Calculated properties

We ran HSE06 on r²SCAN geometries on an O atom (bonded to 1 In and 2 Ga at 1.87 to 2.09 Å) in amorphous In-Ga-O with In:Ga = 1:5 (defect-free, quenched sample 5) (remark: such values missed their lab check; a learned potential made the glass) and found that its C_Q(¹⁷O) is 4.86 MHz.